Simulation summary

## Ir5Ta [C2/m]
PET-OMat-S (machine-learned potential) results
remark: without LO-TO splitting
ω_max(Γ): 171 1/cm

## La2Sb4O8BrCl [I4/mmm]
GGA-PBEsol results
G_Hill: 35.59 GPa
polycrystalline Young's modulus (Hill): 92.30 GPa
elastic stiffness coefficient c11: 209.7 GPa
elastic stiffness coefficient c12: 43.99 GPa
elastic stiffness coefficient c13: 34.06 GPa

## ZnLiTlS2 [I-4m2]
GGA-PBEsol results
elastic stiffness coefficient c13: 25.70 GPa
elastic stiffness coefficient c33: 56.54 GPa
elastic stiffness coefficient c44: 10.81 GPa
longitudinal wave velocity of the polycrystalline aggregate: 3.342 km/s
shear sound speed (polycrystalline): 1.744 km/s

## CdSrF4 [Cmcm]
EV93 results
m_e*: 0.60 m_e